Crystal	Space group	Case	lab value	Theory	Result
TiSnPt3Se10	#156	-	-	r²SCAN+rVV10	mean atomic volume 22.4 Å^3/atom
zinc(II) oxide (ZnO)	#156	-1.2% axial strain in the [11-20] direction	unstrained ZnO (P63mc): refractive index = 2.029 (at 589 nm)	DD-RSH-CAM	strong-absorption onset (α = 10 μm⁻¹) 3.421 eV; reflectance (589 nm) 9.715 %; refractive index at a wavelength of 589 nm 1.906; 589 nm extinction coefficient 0.000; refractive index at a wavelength of 193 nm 1.847; 193 nm extinction coefficient 0.327